Task: estimate the DFT-r2SCAN result for FrIF4 in I4/mcm.
Answer: r2SCAN gap without the coupling 3.56 eV

Q: What does DFT-r2SCAN give for Pr2Rh3Si in R-3m?
A: The plasma frequency is 4.61 eV, the rms Fermi velocity is 5.50 ×10⁵ m/s, the resistivity times mean free path is 13.2 ×10⁻¹⁶ Ω m², the lowest plasma frequency is 4.01 eV, the highest plasma frequency is 5.62 eV and the resistivity times mean free path along best axis is 9.37 ×10⁻¹⁶ Ω m².